DFT results

[r²SCAN+rVV10] vacancy-compensated Fe-doped ZrO2 (monoclinic, P21/c) with 6.25% Fe on cation sites and 1.56% vacancies on O sites, zero stress, one Zr30Fe2O63 special quasirandom structure (SQS): average Born effective charge of Fe = 3.68 e, average Born effective charge of Zr = 5.30 e, average Born effective charge of O = -2.64 e